compound & space group & system & method & remark & result \\
\hline
CdSc2Te4 & I-4, tetragonal & - & r²SCAN & - & hole mass (harmonic mean over directions) 2.266 m_e \\
CaSnSe2Te & - & sheet & PET-OMat-S (machine-learned potential) & doubtful: it includes the strain energy of another functional's geometry & formation energy -0.65 eV/atom \\
ordered Ge0.5Sn0.5O & P4mm, tetragonal & - & MS2 & doubtful: it includes the strain energy of another functional's geometry & formation energy -1.16 eV/atom \\
In2AsP & P-4m2 & +1.2% biaxial strain in the (001) plane & GFN1-xTB (tight binding) & - & lowest optical phonon at the zone centre (negative if imaginary) 35.99 cm⁻¹ \\